Computed values

B2Nb (P6/mmm), hydrogen interstitial migration, tunneling neglected, direction not specified by r²SCAN + harmonic transition-state theory (remark: not checked against measurements; the real crystal is probably full of vacancies, unlike this ideal one; most of the impurity would be trapped at vacancies, so a measured diffusivity would be lower) -> ratio of deuterium's diffusivity to hydrogen's (100 °C) 0.78, ratio of deuterium's diffusivity to hydrogen's (400 °C) 0.76, ratio of deuterium's diffusivity to hydrogen's (800 °C) 0.73